Simulation summary

Task: estimate the HSE06 hybrid DFT result for Y incorporated on the La sublattice (Y(La)) in rhombohedral perovskite LaCuO3 (1 in 8).
Answer: average DOS within approximately ±0.4 eV of the Fermi level 0.180 states/eV per atom